Calculated properties

1. PtAl4Ga (P4/mmm, #123): PET-OMat-S (machine-learned potential) cell volume per atom 18.0 A^3/atom
2. BeCa2O3 (Imm2, #44): WC computed Eg 2.54 eV
3. SrZn2GaSi (I4mm, #107), +2.4% [100] uniaxial strain: HSE12s cell volume per atom 20.4 A^3/atom
4. TiVRu2Si4 (P4/mmm, #123), with the lattice vectors of TiVNi2Si4: optB86b-vdW density of states N(E) averaged over approximately EF ± 0.2 eV 0.725 states/eV per atom, spin polarization near EF 8.34 %, largest atomic spin magnetic moment 0.512 Bohr magnetons
5. ScPtAg (I4mm, #107): rev-vdW-DF2 cell volume per atom 17.8 A^3/atom
6. CuGe4SSe4 (R3m, #160): WC (remark: doubtful: it includes the strain energy of another functional's geometry) E_form -0.23 eV per atom
7. fluorine (R-3m, #166), pressurized to 1 GPa: vdW-DF-cx cell volume per atom 14.7 A^3/atom
8. InAl2N3 (Imm2, #44): r2SCAN cell volume per atom 11.9 A^3/atom
9. TaGeSi (C2/c): r2SCAN E_form -0.26 eV per atom
10. Ti4TaAg3 (P4/mmm, #123): r²SCAN+rVV10 E_form 0.07 eV per atom
11. K2Na2OSe (P4mm, #99): r2SCAN lattice parameter along the a axis 4.361 Å, c-axis length 7.063 Å, volumetric mass density 2.710 g/cm^3, mean nearest-neighbor separation 2.703 Å, minimum distance from Na to its nearest neighbors 2.493 Å, largest Na–ligand distance in the first coordination shell 2.493 Å
12. Ru5Ag3 (Amm2): HSE06 density of states N(E) averaged over approximately EF ± 0.2 eV 0.697 states/eV per atom